Calculated properties

Q: What does MACE-MPA-0 (machine-learned potential) give for AgMgSr4 (space group No. 123)?
A: The min. optical phonon freq. at Γ (imag. as negative) is 37.21 cm-1.